Computed values

Calculations on AlN₂Sc [P4/mmm, no. 123] with DFT (LDA) yield an E_f of -1.79 eV per atom.
Calculations on zinc-blende aluminium phosphide (at 6 GPa) with PBEsol+D3 yield a calculated lowest direct band-gap energy E_dir of 3.564 eV. In the lab, AlP (F-43m) at ambient pressure shows a smallest direct gap of 3.56 eV (300 K).